compound	space group	case	theory	density of states within about 0.4 eV of the Fermi energy [states/eV per atom]
Ti6O7	C2/m	-	HSE06 hybrid DFT	0.190
WRh3	P63/mmc, #194	-	optB88-vdW	0.723
Sn3Ge2	F222	Si substituting for Sn (site 2 of 3), 1 in 18	DFT-LDA	0.099
W3Mo8	C2/m, #12	tantalum-for-molybdenum substitution (site 4 of 4), 1/24 substitution	r²SCAN+SOC	0.514
ScHf2Co4Si4	C2/m, #12	-	r²SCAN+rVV10	0.593
La2Pd4InGe3	P-4m2, #115	neutral germanium monovacancy (4-fold site), supercell of 30 atoms	HSE06 hybrid DFT	0.526
MgNi3	P-4m2, #115	-	DFT-LDA	1.172
Pd5Te	C2/m, #12	-	HSE06 hybrid DFT	0.390